First-principles data

According to r²SCAN+rVV10, the reaction CH3* → CH2* + H* (decomposition of an adsorbed fragment; the group's H moves to a surface Al atom that is two bonds from its site, and its C atom bonds to a surface As atom that is bonded to its site) at two bonded surface atoms (Al-CH3 and As-H) on AlAs(110), otherwise clean (1.36 nm² cell) has a length of the newly formed H–Al bond in the product of 1.59 Å and a length of the newly formed C–As bond in the product of 1.99 Å.